Computed values

rev-vdW-DF2 on r²SCAN+rVV10 geometries run on methyl-terminated OSG (SiCOH) with Me/Si ≈ 0.33 (Si30C10O55H30 cell), reaction Si-O + HBr → Si-Br + H-O of one molecule with one Si-O bond, scissile bond of 1.65 Å chosen to give a low-energy transition structure, attacked Si center bearing 3 O and 1 C, departing O 2-fold coordinated by Si with a bond angle of 122° (remark: barely checked against measurements; the glass is a bond-switching model; probably about 0.2 eV too low, to judge by coupled cluster on molecules) finished: energy of the transition state with respect to the separated reactants (free molecule and glass) = 0.64 eV, transition-state energy above the molecule's lowest state beside the bond = 1.11 eV
RPBE//rev-vdW-DF2 run on CoCl adsorbed on Si-terminated CoSi2(111) precovered with 6.3 I per nm², 1.12 nm² cell (remark: the same calculation in rev-vdW-DF2 missed its lab check on clean surfaces; the layer has a lower arrangement that the search missed) finished: formation energy (reference species: Co(s), HCl(g), H2(g)) = -0.30 eV, adsorption energy relative to that on the clean surface (positive = destabilized) = 0.65 eV
harmonic transition-state theory on RPBE//rev-vdW-DF2 run on reaction Hf(cyclo[C(CH2)CHCHCHCH])* → Hf* + cyclo[C(CH2)CHCHCHCH]* on Si-terminated HfSi(210) (axes b < c < a) finished: log10 of the forward rate coefficient in s⁻¹ at 200 °C = -18.8, log10 of the forward rate coefficient in s⁻¹ at 300 °C = -13.2, log10 of the forward rate coefficient in s⁻¹ at 400 °C = -9.3, log10 of the reverse rate coefficient in s⁻¹ per surface site at 300 °C, for unit coverages of the reacting species = 5.3
RPBE run on threefold-coordinated Ga atom with one dangling bond and three N neighbours, near the interface between HfO2 and GaN(0001), 0.7 Å into the GaN from interface 1, the Ga face, (0001), of GaN against HfO2, total charge 0, reaction: Ga• + H2O → Ga-OH + H (remark: one path at one site in one model; the released atom ends up bonded, not free; a doubtful saddle; no saddle lies above both ends; not checked against measurements) finished: apparent activation energy relative to the separated neutral dangling bond and gas-phase H2O = 1.16 eV
r²SCAN+rVV10 run on supported Pd_4 cluster on a single layer of MoTe2, lowest-energy 3D or upright configuration finished: d_min(Pd-Pd) in the cluster = 2.62 Å, d_min(Te_surf) = 2.50 Å, Bader net charge on the supported cluster (positive = electron-deficient) = -0.66 e, total Hirshfeld spin moment of the cluster = 0.0 Bohr magnetons, adhesion energy relative to the free cluster frozen in its supported geometry (positive = bound) = 6.06 eV
HSE06 ΔSCF on r²SCAN geometries run on amorphous In-Ga-Zn oxide (In:Ga:Zn = 2:1:2), metal with a share of the trapped electrons at an O vacancy (charge 0) (remark: not checked against measurements; a learned potential made the glass; some sites may ionize in a larger cell) finished: mean In 3d core-level binding-energy shift over 20 In sites (relative to the In mean in the defect-free film) = -0.41 eV, lowest In 3d chemical shift from the mean indium binding energy in the defect-free film (20 sites where the atom is indium) = -1.06 eV, ΔBE(In 3d) relative to the In mean in the defect-free film (max of 20 In sites) = 0.00 eV, 1σ spread of the In 3d core-level binding-energy shift over 20 sites where that atom is In = 0.30 eV, In 3d BE shift vs. the defect-free film's In mean (average of the 3 sites with 3 O as bonded neighbors) = -0.48 eV, In 3d BE shift vs. the defect-free film's In mean (average of the 12 sites with 4 O as bonded neighbors) = -0.38 eV
binary-encounter-Bethe (BEB) theory on G0W0 levels//ωB97X-D3(BJ) run on gaseous SiHMe3, name: trimethylsilane (remark: not checked against measurements) finished: electron energy at the peak of the ionisation cross section = 68 eV
DFT (r2SCAN) run on N vacancy near the interface of pseudomorphic Al0.5Ga0.5N on GaN(0001), 4.2 Å into GaN from interface 1, Ga-face GaN (0001) / Al0.5Ga0.5N, 4-fold Ga coordination (remark: one site in one model; the same calculation in HSE06 missed its lab check) finished: effective electron correlation energy, U_eff, of the defect in charge state +2 = -0.04 eV, effective electron correlation energy, U_eff, of the defect in charge state +1 = 2.55 eV, effective electron correlation energy, U_eff, of the defect in charge state 0 = 0.15 eV
hybrid DFT (HSE06) run on tetragonal rutile tin dioxide, Pd replacing Sn (Pd_Sn), charge-state-specific ground-state geometry (remark: the supercell may bias an open shell's anisotropy; not checked against measurements) finished: (+1/0) charge transition level above the VBM at -1.5% hydrostatic volume change = 0.227 eV, (+1/0) charge transition level above the VBM at +1.5% hydrostatic volume change = 0.246 eV, ε(+1/0) − E_VBM at -2% biaxial (001) strain = 0.304 eV, ε(+1/0) − E_VBM at +2% biaxial (001) strain = 0.195 eV, ε(+1/0) − E_VBM under [100] uniaxial stress at -1% strain = 0.243 eV, ε(+1/0) − E_VBM under [100] uniaxial stress at +1% strain = 0.232 eV
rev-vdW-DF2 run on the reaction SiH3Cl* → SiH2Cl* + H* on Si-terminated MnP-type RhSi(011) (axes b < a < c) precovered with 4.4 CH2CHCH2 per nm², 1.58 nm² cell (remark: the layer rearranges into a higher form than its reference, and a lower one may exist; DFT didn't follow the whole path) finished: r(Si···H) of the scissile bond in the transition structure = 2.79 Å, ν‡ (magnitude of the imaginary frequency, fixed slab) = 298 1/cm, net Bader charge on the adsorbate in the activated complex = -0.57 e, ΔE_ZPE‡ for the forward reaction = -0.09 eV
ωB97M-V//r²SCAN+rVV10 run on otherwise H-covered diamond(110), reaction H(g) + SiH2Cl* → SiH2* + HCl(g) (abstraction by a radical) at a surface C atom, a neighbouring C bears H, 1.07 nm² cell (remark: not checked against measurements) finished: adsorption energy before reaction, E(adsorbed) − E(separated) = 0.03 eV, reaction energy from separated reactants to separated products = 0.15 eV, energy of the adsorbed products relative to the separated reactants, before desorption = -0.02 eV, product desorption energy = 0.17 eV
rev-vdW-DF2 run on α-cristobalite SiO2(101) surface with 4.9 single silanol groups per nm², band of the O-H stretch of weakly hydrogen-bonded OH bonded to Si (the lower in wavenumber of 2 such; one mode per cell) at the reacting site before the step O-SiMe3* + MoO2Cl2 → O-MoO2Cl* + SiMe3Cl (earlier: SiMe3(NMe2) binds at O-H and loses NMe2 as HNMe2), 1.6 nm² surface cell (remark: such values missed their lab check in r2SCAN+rVV10) finished: harm. freq. = 3542 1/cm
G0W0@ωB97X-D3(BJ)//ωB97X-D3(BJ) run on gaseous Mo(CO)5(OH2), name: aquapentacarbonylmolybdenum (remark: not checked against measurements) finished: binding energy of occupied level 7 counted down from the HOMO, degenerate levels counted once = 15.5 eV, binding energy of occupied level 8 counted down from the HOMO, degenerate levels counted once = 15.9 eV, binding energy of occupied level 9 counted down from the HOMO, degenerate levels counted once = 16.7 eV, binding energy of occupied level 10 counted down from the HOMO, degenerate levels counted once = 17.8 eV, binding energy of occupied level 11 counted down from the HOMO, degenerate levels counted once = 18.5 eV, binding energy of occupied level 12 counted down from the HOMO, degenerate levels counted once = 18.9 eV
TASK run on arsenic on the gallium site near the interface of Al2O3 on cation-terminated In0.5Ga0.5As(001), site 6.5 Å inside In0.5Ga0.5As from interface 1, where the upper (001) face of In0.5Ga0.5As, terminated by cations, meets Al2O3, with 4 As nearest neighbours (remark: one site in one model; shallow levels aren't counted) finished: equilibrium charge state with E_F = E_VBM of In0.5Ga0.5As = 1 e, stable charge state for the Fermi level at the In0.5Ga0.5As conduction band minimum = 0.00 e
r²SCAN+rVV10 run on OH-terminated β-Ga2O3(010) with 5.8 terminal OH/nm² plus 5.8 bridging OH/nm², reaction O-InMe(dmp)* + H2O → O-In(OH)(dmp)* + CH4 (co-reactant's ligand exchange; following O-H* + InMe2(dmp) → O-InMe(dmp)* + CH4; the grafted In is bonded to two OH of the surface; dmp = 3-dimethylaminopropyl), 1.37 nm² supercell finished: ΔZPE‡ (transition state minus adsorbed state) = -0.15 eV, ΔE_ZPE of the TS with respect to the separated reactants = -0.02 eV, ΔE_ZPE of adsorption, prior to reaction = 0.13 eV, ΔZPE of reaction (separated reactants → separated products) = 0.02 eV
HSE06//r²SCAN+rVV10 run on a single Mg adatom on bare GaN(10-10) (remark: the same calculation in r2SCAN+rVV10 missed its lab check on barriers; the adatom is metastable, as it's lower once it enters or rearranges the surface) finished: hopping barrier along the easiest diffusion direction = 0.396 eV, second-lowest directional hopping barrier for surface diffusion = 1.094 eV
TASK on r²SCAN geometries run on InGaZnO4 in the R3m structure with 11.1% V occupancy of the Zn positions (dopant density 1.4×10²¹ cm⁻³), gallium and zinc occupying different crystal layers, neutral dopant superlattice, r2SCAN cell parameters of the undoped host, SOC excluded (remark: not checked against measurements; one dopant per cell can't show mixed charge states) finished: ratio of free-electron concentration to dopant concentration = 1
DFT (r2SCAN) run on non-crystalline In–Ga–Zn oxide with [In]:[Ga]:[Zn] = 3:2:1, Ga atom (bonded to 5 O; 3.25 Å from the defect) at interstitial H (charge -1; as H on metal; nearest metals Ga at 1.7 Å, In at 2.1 Å, In at 2.1 Å, In at 2.9 Å and Ga at 3.2 Å) (remark: not checked against measurements; a learned potential made the glass; usually not the lowest form at this charge; without the cell's charged background, about 0.2 eV higher per unit of positive charge; with the core hole its sign may differ) finished: initial-state ΔBE(Ga 1s) vs. the Ga mean in the defect-free film = -0.09 eV, initial-state Ga 1s core-level binding energy shift relative to the same atom in the defect-free structure = -0.28 eV
PBEsol on r²SCAN geometries run on HfB2 [P6/mmm], dissolved Pt, rich limits set by the pure elements or spontaneous vacancies, ignoring other compounds (remark: not checked against measurements; may not be converged with the cell's size; this route is in doubt) finished: equilibrium interstitial diffusion activation energy Q in the Hf-rich limit, measured from its lowest-energy site = 10.28 eV, equilibrium interstitial diffusion activation energy Q in the B-rich limit, measured from its lowest-energy site = 10.26 eV
HSE06 on r²SCAN geometries run on amorphous In-Zn oxide (In:Zn = 1:2), O atom (bonded to 1 In and 3 Zn; 3.14 Å from the defect) at an O vacancy holding one H (charge +1; as H on metal; the missing O was bonded to 5 Zn; nearest metals Zn at 1.9 Å, Zn at 2.0 Å, Zn at 2.1 Å, Zn at 2.4 Å and Zn at 2.5 Å) (remark: such values missed their lab check; a learned potential made the glass) finished: ¹⁷O quadrupolar coupling constant C_Q = 1.76 MHz
hybrid DFT (HSE06) run on rutile germanium dioxide, Os replacing Ge (Os_Ge), charge-state-specific ground-state geometry (remark: the spin is unsure; the supercell may bias an open shell's anisotropy; not checked against measurements) finished: formation enthalpy change ΔH_f of the defect (q = +1, E_F = E_VBM) at -1.5% hydrostatic volumetric strain = 123 meV, formation enthalpy change ΔH_f of the defect (q = +1, E_F = E_VBM) at +1.5% hydrostatic volumetric strain = -116 meV, formation enthalpy change of the defect in charge state +1 with -2% equibiaxial strain in the (001) plane, Fermi energy at the valence-band edge = 157 meV, formation enthalpy change of the defect in charge state +1 with +2% equibiaxial strain in the (001) plane, Fermi energy at the valence-band edge = -130 meV, ΔE^f (q = +1, E_F = E_v, σ ∥ [100], ε = -1%) = 12 meV, ΔE^f (q = +1, E_F = E_v, σ ∥ [100], ε = +1%) = -27 meV
CCSD(T)//ωB97X-D3(BJ) run on gas-phase ligand-exchange reaction GeH2(CH2CH3)2 + Zn(C2H5)2 → GeH(CH2CH3)3 + ZnH(C2H5) (remark: not checked against measurements) finished: reaction enthalpy ΔH_r (298 K) = -9.4 kJ mol⁻¹
DFT (r2SCAN) run on non-crystalline In–Ga–Zn oxide with [In]:[Ga]:[Zn] = 1:3:2, Ga atom (neighbours O at 1.82, 1.85 and 1.86 Å; nearest metal Ga at 3.04 Å; 1.83 Å from the defect) with the most spin in its sphere at an O vacancy with one H 3.6 Å away (charge 0; as H on metal; the missing O was bonded to 1 Ga and 3 Zn; the metals nearest to the vacant site are Zn at 1.4 Å, Ga at 1.8 Å, Ga at 3.2 Å, Zn at 3.4 Å and Ga at 3.6 Å) (remark: a learned potential made the glass; this form is never the stable one in HSE06) finished: s contribution to the local spin moment in the PAW sphere = 0.083 electrons, α minus β p-electron population in the atom's PAW sphere = 0.103 electrons, d spin density integrated over the atom's PAW sphere = 0.007 electrons
HISS run on F_O in low-density a-InGaZnO4 (5.24 g/cm³), O site originally coordinated by two Ga at 1.82 and 1.89 Å and one Zn at 2.03 Å (remark: a learned potential made the glass; not checked against measurements; one site in one model) finished: Fermi level, counted upwards from the conduction band minimum, at which the ion takes two electrons and parts into a neutral O vacancy and a distant ion (charge +1) = 0.60 eV
optB88-vdW//rev-vdW-DF2 run on the reaction HCOOH* → HCO* + OH* on Mo(110) precovered with 4.5 N(CH3)2 per nm², 1.12 nm² cell (remark: not checked against measurements; the layer rearranges into a higher form than its reference, and a lower one may exist) finished: reaction energy relative to isolated adsorbed species, without coadsorbate interactions = -1.28 eV
ωB97M-V//ωB97X-D3(BJ) run on the gas-phase ion-pair formation e⁻ + Cu(NMe2) → Cu⁻ + NMe2⁺ (rearranged) + e⁻ (remark: not checked against measurements) finished: thermochemical threshold E_th(0 K) = 6.53 eV
RPBE run on WC [P-6m2], WC-type structure, under a constant hydrostatic tension of 2 GPa, in shear on (0001) along [1-100], other stresses relaxed, stress and strain counted from the hydrostatic state (remark: not checked against measurements) finished: ideal shear strength τ_max (first peak of true stress vs. strain) = 32.3 GPa, shear strain (engineering) at peak stress = 15.3 %
CCSD(T)//ωB97X-D3(BJ) run on the gas-phase ligand exchange SnCl2 + GeH4 → SnHCl + GeH3Cl (remark: not checked against measurements) finished: reaction enthalpy ΔH_r (298 K) = 85.5 kJ mol⁻¹
hybrid DFT (HSE06) run on an O vacancy with added N near the interface of amorphous Al2O3 on amorphous InGaZnO4, 2.4 Å into the amorphous InGaZnO4 from interface 1 (remark: one site in one model; the glass itself may hold the carrier; includes a wider rearrangement of the stack; this method missed its lab check) finished: E(+5/-1) − E_V, with E_V of amorphous InGaZnO4 = 2.17 eV
HSE06-D3(BJ)//r²SCAN+rVV10 run on pristine wurtzite ZnO(10-10), etch step SF4(g) → F (on 2 Zn) + SF3 (on 1 O) (SF4 breaking its S-F bond), cell area 1.34 nm² finished: calculated HOMO–LUMO gap of the thin slab before the step, including surface states = 2.51 eV, slab HOMO energy vs. vacuum before the reaction step = -6.72 eV, slab LUMO energy vs. vacuum before the reaction step = -4.22 eV, calculated electronic band gap of the product-adsorbed thin slab, with surface states included = 2.55 eV
ωB97X-D3(BJ) run on gas-phase formation of Sn(OH)2 and HCl from Sn(OH)Cl and H2O by protonolysis finished: entropy of reaction at 298 K and 1 bar = -8.6 J/(mol K), zero-point energy difference (products minus reactants) = -6.5 kJ mol⁻¹
HSE06 on r²SCAN geometries run on amorphous gallium-zinc oxide (1:2 Ga:Zn), Zn atom (bonded to 4 O; 3.96 Å from the defect) at an O vacancy holding one H (charge -1; as H on metal; the missing O was bonded to 3 Ga; nearest metals Ga at 1.5 Å, Ga at 1.9 Å, Ga at 2.0 Å, Zn at 2.5 Å and Zn at 3.4 Å) (remark: such values missed their lab check; a learned potential made the glass; it may ionize in a larger cell; metals trap two of the electrons, and in HSE06 such forms are almost never as stable as charge +1) finished: ⁶⁷Zn quadrupole coupling constant (C_Q) = -25.0 MHz